Eu1 Hg1 [Pm3̄m, No. 221], Hg_Eu⁰, 32-atom host supercell, Hg-rich regime by MACE-MPA-0 (machine-learned potential) -> defect formation energy -0.32 eV
Ba2PtPd [P21/m], (010) surface, 4.6 Å film by SG4 (remark: doubtful) -> work function 1.83 eV
Fe1 Pt3 V2 [Cmmm, No. 65] by r2SCAN meta-GGA (remark: not the ground state) -> volume 14.0 Å³/atom
Ge2 In3 Ru1 Y3(101̄0) surface [P6̄2m, No. 189], 18.8 Å thick by MS0 -> density of states within about 0.2 eV of the Fermi level 0.468 states/eV per atom
Ir1 Ni1 Y2(010) surface [P2₁/m, No. 11], 4.1 Å thick by HSE06 hybrid DFT -> calculated band gap 0.00 eV
alpha-iron disilicide, Cd_Fe, site fraction 1/8 by OFR2 -> density of states within about 0.4 eV of the Fermi level 0.346 states/eV per atom, spin polarisation near the Fermi level 42.66 %, net spin moment of the cell 3.779 μB, largest spin moment on one atom 0.725 μB
Cs1 I1 O6 Pd1(112̄0) surface [P312, No. 149], 7.7 Å thick by HSE06 hybrid DFT -> electron affinity 5.18 eV
MgScZr2 [Pmm2], neutral Zr vacancy (next to 2 Mg, 4 Sc and 6 Zr), 32-atom cell by r2SCAN meta-GGA -> density of states within about 0.4 eV of the Fermi level 1.126 states/eV per atom
La7 Pt4 Ru1 [Cm, No. 8], Va_La⁰ (site 1 of 7), 36-atom simulation cell by r2SCAN meta-GGA -> mean outward shift of the defect site's first shell of neighbours -0.803 Å, largest shift of a host atom 1.996 Å
AmCl3 [P63/m] by HSE06 hybrid DFT (remark: doubtful) -> calculated band gap 2.29 eV
O4 Pt1 Ru1 [P2₁/c, No. 14] by HSE06 hybrid DFT (remark: doubtful) -> calculated smallest direct gap 0.679 eV
alpha-CuP₂O₄H₄, Si_P, with 12.5% silicon by AK13 -> net spin moment of the cell 3.001 μB, largest spin moment on one atom 0.729 μB